* Y5Co2Si (I4/mcm): r2SCAN (remark: metallic, and in good metals electrons carry most of the heat) Pugh's ratio B/G 2.21, vl 4.42 km s⁻¹, shear sound velocity 2.35 km s⁻¹, average speed of sound 2.62 km s⁻¹, characteristic Debye temperature Θ 272 K, minimum lattice thermal conductivity 0.62 W/(m·K)
* La3Mg3IrPd2 (P-62m): r2SCAN (remark: metallic, and in good metals electrons carry most of the heat) Pugh's ratio B/G 3.16, vl 3.70 km s⁻¹, shear sound velocity 1.74 km s⁻¹, average speed of sound 1.96 km s⁻¹, characteristic Debye temperature Θ 204 K, minimum lattice thermal conductivity 0.49 W/(m·K)
* La4NiIr3 (Pmm2): r2SCAN (remark: metallic, and in good metals electrons carry most of the heat) Pugh's ratio B/G 3.70, vl 3.24 km s⁻¹, shear sound velocity 1.44 km s⁻¹, average speed of sound 1.63 km s⁻¹, characteristic Debye temperature Θ 168 K, minimum lattice thermal conductivity 0.41 W/(m·K)
* BaPd2SbAs (I4/mmm): r2SCAN (remark: metallic, and in good metals electrons carry most of the heat) Pugh's ratio B/G 2.10, vl 4.04 km s⁻¹, shear sound velocity 2.18 km s⁻¹, average speed of sound 2.43 km s⁻¹, characteristic Debye temperature Θ 255 K, minimum lattice thermal conductivity 0.58 W/(m·K)
* Cu2CoF8 (P-1): r2SCAN+U+rVV10 Pugh's ratio B/G 2.01, vl 4.69 km s⁻¹, shear sound velocity 2.57 km s⁻¹, average speed of sound 2.86 km s⁻¹, characteristic Debye temperature Θ 375 K, minimum lattice thermal conductivity 1.1 W/(m·K)
* SrWF5 (C2/c): r2SCAN+U Pugh's ratio B/G 3.48, vl 4.33 km s⁻¹, shear sound velocity 1.97 km s⁻¹, average speed of sound 2.22 km s⁻¹, characteristic Debye temperature Θ 254 K, minimum lattice thermal conductivity 0.68 W/(m·K)
* In2AlF6 (C2/m): r2SCAN (remark: metallic, and in good metals electrons carry most of the heat) Pugh's ratio B/G 1.86, vl 4.56 km s⁻¹, shear sound velocity 2.55 km s⁻¹, average speed of sound 2.84 km s⁻¹, characteristic Debye temperature Θ 353 K, minimum lattice thermal conductivity 0.93 W/(m·K)
* ZnMnIn2F6 (Fm-3m): r2SCAN+U Pugh's ratio B/G 3.60, vl 4.54 km s⁻¹, shear sound velocity 2.04 km s⁻¹, average speed of sound 2.30 km s⁻¹, characteristic Debye temperature Θ 281 K, minimum lattice thermal conductivity 0.80 W/(m·K)
* hexagonal antiperovskite Ba3BiN: r2SCAN+rVV10 Pugh's ratio B/G 1.74, vl 2.86 km s⁻¹, shear sound velocity 1.63 km s⁻¹, average speed of sound 1.82 km s⁻¹, characteristic Debye temperature Θ 168 K, minimum lattice thermal conductivity 0.33 W/(m·K)
* CaY3Mn4O12 (Pm): r2SCAN+U (remark: metallic, and in good metals electrons carry most of the heat) Pugh's ratio B/G 2.52, vl 7.14 km s⁻¹, shear sound velocity 3.63 km s⁻¹, average speed of sound 4.07 km s⁻¹, characteristic Debye temperature Θ 544 K, minimum lattice thermal conductivity 1.6 W/(m·K)
* MgTi5S10 (P-1): r2SCAN (remark: metallic, and in good metals electrons carry most of the heat) Pugh's ratio B/G 1.49, vl 5.54 km s⁻¹, shear sound velocity 3.30 km s⁻¹, average speed of sound 3.65 km s⁻¹, characteristic Debye temperature Θ 404 K, minimum lattice thermal conductivity 0.93 W/(m·K)
* Sc3AlSi2 (Immm): r2SCAN (remark: metallic, and in good metals electrons carry most of the heat) Pugh's ratio B/G 1.42, vl 7.65 km s⁻¹, shear sound velocity 4.61 km s⁻¹, average speed of sound 5.10 km s⁻¹, characteristic Debye temperature Θ 572 K, minimum lattice thermal conductivity 1.3 W/(m·K)
* GeNb2O6 (R3): r2SCAN Pugh's ratio B/G 1.40, vl 5.14 km s⁻¹, shear sound velocity 3.11 km s⁻¹, average speed of sound 3.44 km s⁻¹, characteristic Debye temperature Θ 428 K, minimum lattice thermal conductivity 1.1 W/(m·K)
* ZrRhIrZn (F-43m): r2SCAN (remark: metallic, and in good metals electrons carry most of the heat) Pugh's ratio B/G 2.62, vl 5.06 km s⁻¹, shear sound velocity 2.54 km s⁻¹, average speed of sound 2.85 km s⁻¹, characteristic Debye temperature Θ 341 K, minimum lattice thermal conductivity 0.91 W/(m·K)
* Mg4Rh3Ag (R-3m): r2SCAN (remark: metallic, and in good metals electrons carry most of the heat) Pugh's ratio B/G 2.01, vl 5.19 km s⁻¹, shear sound velocity 2.84 km s⁻¹, average speed of sound 3.17 km s⁻¹, characteristic Debye temperature Θ 380 K, minimum lattice thermal conductivity 0.98 W/(m·K)
* La6GaSn2 (P-62m): r2SCAN (remark: metallic, and in good metals electrons carry most of the heat) Pugh's ratio B/G 2.30, vl 3.37 km s⁻¹, shear sound velocity 1.77 km s⁻¹, average speed of sound 1.98 km s⁻¹, characteristic Debye temperature Θ 182 K, minimum lattice thermal conductivity 0.37 W/(m·K)
* MgZn3(CO3)4 (R-3): r2SCAN Pugh's ratio B/G 2.14, vl 7.19 km s⁻¹, shear sound velocity 3.86 km s⁻¹, average speed of sound 4.31 km s⁻¹, characteristic Debye temperature Θ 610 K, minimum lattice thermal conductivity 1.9 W/(m·K)
* ScZr2Ir2 (Cmcm): r2SCAN (remark: metallic, and in good metals electrons carry most of the heat) Pugh's ratio B/G 2.41, vl 4.69 km s⁻¹, shear sound velocity 2.42 km s⁻¹, average speed of sound 2.71 km s⁻¹, characteristic Debye temperature Θ 306 K, minimum lattice thermal conductivity 0.76 W/(m·K)
* Ca7Sn3N2 (Cmmm): r2SCAN (remark: metallic, and in good metals electrons carry most of the heat) Pugh's ratio B/G 1.23, vl 5.29 km s⁻¹, shear sound velocity 3.30 km s⁻¹, average speed of sound 3.64 km s⁻¹, characteristic Debye temperature Θ 375 K, minimum lattice thermal conductivity 0.79 W/(m·K)
* PdIr5S8 (F-43m): r2SCAN (remark: metallic, and in good metals electrons carry most of the heat) Pugh's ratio B/G 4.80, vl 4.60 km s⁻¹, shear sound velocity 1.86 km s⁻¹, average speed of sound 2.11 km s⁻¹, characteristic Debye temperature Θ 243 K, minimum lattice thermal conductivity 0.69 W/(m·K)
* Ag4SnP10 (R3m): r2SCAN (remark: metallic, and in good metals electrons carry most of the heat) Pugh's ratio B/G 1.80, vl 4.98 km s⁻¹, shear sound velocity 2.81 km s⁻¹, average speed of sound 3.13 km s⁻¹, characteristic Debye temperature Θ 342 K, minimum lattice thermal conductivity 0.80 W/(m·K)
* MgBeTe2 (P-4m2): r2SCAN+rVV10 Pugh's ratio B/G 2.22, vl 4.21 km s⁻¹, shear sound velocity 2.23 km s⁻¹, average speed of sound 2.49 km s⁻¹, characteristic Debye temperature Θ 246 K, minimum lattice thermal conductivity 0.53 W/(m·K)
* NbMnRu2 (P4/mmm): r2SCAN (remark: metallic, and in good metals electrons carry most of the heat) Pugh's ratio B/G 2.04, vl 6.18 km s⁻¹, shear sound velocity 3.37 km s⁻¹, average speed of sound 3.75 km s⁻¹, characteristic Debye temperature Θ 456 K, minimum lattice thermal conductivity 1.2 W/(m·K)
* CsMg2P3O10 (Pbcn): r2SCAN Pugh's ratio B/G 2.43, vl 5.30 km s⁻¹, shear sound velocity 2.73 km s⁻¹, average speed of sound 3.06 km s⁻¹, characteristic Debye temperature Θ 371 K, minimum lattice thermal conductivity 0.99 W/(m·K)